compound, space group, theory, result
Mg14ZnCrO16, Pmmm, r2SCAN+U, average Bader volume per Mg atom 4.5 Å³; average Bader volume per Zn atom 8.5 Å³; average Bader volume per Cr atom 9.2 Å³; average Bader volume per O atom 13.8 Å³
orthorhombic Nb2YN4, Cmcm, r²SCAN, average Bader volume per Y atom 12.0 Å³; average Bader volume per Nb atom 10.1 Å³; average Bader volume per N atom 12.5 Å³
tetragonal Pd3RuY2Si4, P-4m2, r²SCAN, average Bader volume per Y atom 14.9 Å³; average Bader volume per Ru atom 19.5 Å³; average Bader volume per Pd atom 18.7 Å³; average Bader volume per Si atom 15.4 Å³
orthorhombic Ru5V2As, Pbam, r²SCAN, average Bader volume per V atom 9.0 Å³; average Bader volume per Ru atom 15.2 Å³; average Bader volume per As atom 13.4 Å³
Sc4Pd5Au, C2/m, r²SCAN, average Bader volume per Sc atom 10.5 Å³; average Bader volume per Pd atom 21.7 Å³; average Bader volume per Au atom 23.5 Å³
Ba2Cu2USe5, C2/m, r2SCAN+rVV10, average Bader volume per Ba atom 26.6 Å³; average Bader volume per Cu atom 14.4 Å³; average Bader volume per U atom 20.5 Å³; average Bader volume per Se atom 31.1 Å³
monoclinic K5IO6, C2/m, r²SCAN, average Bader volume per K atom 20.0 Å³; average Bader volume per I atom 8.9 Å³; average Bader volume per O atom 16.3 Å³
rhombohedral Al4Zr2C5, R-3m, r²SCAN, average Bader volume per Zr atom 11.4 Å³; average Bader volume per Al atom 4.4 Å³; average Bader volume per C atom 18.4 Å³
AgSeO4, Pnma, r²SCAN, average Bader volume per Ag atom 15.7 Å³; average Bader volume per Se atom 8.6 Å³; average Bader volume per O atom 15.6 Å³
Rh2AgSn, Fm-3m, r²SCAN, average Bader volume per Rh atom 16.6 Å³; average Bader volume per Ag atom 14.8 Å³; average Bader volume per Sn atom 15.4 Å³
triclinic MoO3Cl, P1, r2SCAN+rVV10, average Bader volume per Mo atom 10.3 Å³; average Bader volume per O atom 16.2 Å³; average Bader volume per Cl atom 28.8 Å³
trigonal VCrRbI6, P312, r2SCAN+U+rVV10, average Bader volume per Rb atom 30.2 Å³; average Bader volume per Cr atom 11.8 Å³; average Bader volume per V atom 13.1 Å³; average Bader volume per I atom 47.5 Å³
orthorhombic Au3Pt2Sr8, Cmmm, r²SCAN, average Bader volume per Sr atom 23.1 Å³; average Bader volume per Pt atom 51.6 Å³; average Bader volume per Au atom 44.2 Å³
cubic Be22Mo, Fd-3m, r²SCAN, average Bader volume per Mo atom 29.3 Å³; average Bader volume per Be atom 5.1 Å³
monoclinic C6H8O5, P2/c, r2SCAN+rVV10, average Bader volume per C atom 8.7 Å³; average Bader volume per H atom 2.7 Å³; average Bader volume per O atom 15.6 Å³
orthorhombic ThCuKSeS2, Cmcm, r2SCAN+rVV10, average Bader volume per K atom 21.3 Å³; average Bader volume per Cu atom 14.2 Å³; average Bader volume per Th atom 20.8 Å³; average Bader volume per Se atom 32.8 Å³; average Bader volume per S atom 32.9 Å³